trimolybdenum silicide [No. 223], Si-site Cu
functional: RPBE
remark: not checked against measurements
relative formation energy of Cu (most stable site = 0) under extreme Mo-rich conditions, at which a native defect forms at no energy cost: 0.00 eV
relative formation energy of Cu (most stable site = 0) under extreme Si-rich conditions, at which a native defect forms at no energy cost: 0.84 eV
formation energy relative to the most stable Cu site, at the midpoint of the chemical potential range: 0.00 eV